Crystal, Symmetry, System, Functional, Remark, Result
SnGaAg2Ba, "P4/nmm, tetragonal", -, PET-MAD-S 1.6 (machine-learned potential), -, energy of formation -0.38 eV per atom
Cs2SnHg2Te4, C2/m, "(100) surface, 8.1 Å film", vdW-DF3-opt2, doubtful: it includes the strain energy of another functional's geometry, surface energy 0.28 J/m²
BiMnS2Cl (010) surface, "Pnma, orthorhombic", film thickness 5.7 Å, DFT-HSE06, not the ground state, electron affinity 4.17 eV
ordered Hf0.5Zr0.5Ag, -, "(110)-oriented slab, t ≈ 7 Å, outermost Zr atoms replaced with Lu", DFT-PBEsol, -, mean distance to the nearest neighbour 2.803 Å; height between the outermost atoms 4.987 Å; distance from a replaced site to the nearest atom of the rest of the film 2.863 Å